Computed values

We ran DFT-r2SCAN on Na2PbO3 in Immm and found that its magnetic moment is 0.00 μB per atom. When OPdTi₃ in #221 is calculated with DFT-PBE, the formation energy is -1.30 eV per atom. We ran DFT-r2SCAN on Mn4FeH3 in C2/m and found that its volume is 9.2 Å³ per atom. When LaI9 in R-3c is calculated with r²SCAN+rVV10, the calculated band gap is 1.76 eV. When Be₄F₆O in #5 is calculated with r²SCAN+rVV10, the formation energy is -3.40 eV per atom. We ran DFT-r2SCAN on BaKSb in #194 and found that its formation energy is -1.02 eV per atom. We ran DFT-r2SCAN on Fe₃O₆V in #146 and found that its formation energy is -1.93 eV per atom. When NiAs-type NiPb is calculated with DFT-r2SCAN, the formation energy is 0.07 eV per atom.